Simulation summary

Q: What does r2SCAN give for Cu2EuLiP2 [P-3m1]?
A: The largest atomic moment is 6.63 μB, the magnetisation is 0.00 T, the size of the spin polarisation at Fermi level is 0.00 % and the lead of parallel spins over the best other order is -4 meV per magnetic atom.

Q: What does r²SCAN+rVV10 give for Cr2MgF12 [R-3] (remark: the magnetic order is undecided)?
A: The largest atomic moment is 0.82 μB, the magnetisation is 0.13 T and the lead of parallel spins over the best other order is 0.0 meV per magnetic atom.